Simulation summary

Crystal & System & Theory & Remark & Solution energy (taking up β-Ga2O3 and giving off monoclinic ZrO2) [eV per Ga] & Magnitude of the change on doping in the vacuum-level step [eV] \\
\hline
polar o-phase (Pca21) ZrO2 (100) film with 6 layers of metal ions and vacuum on both sides & c-polar, 1×2 surface cell (51 Å²), clean faces, 2 Ga_Zr + 1 V_O, in the middle of the film & r2SCAN+rVV10 & not checked against measurements; the doped film is only metastable & 1.060 & 0.67 \\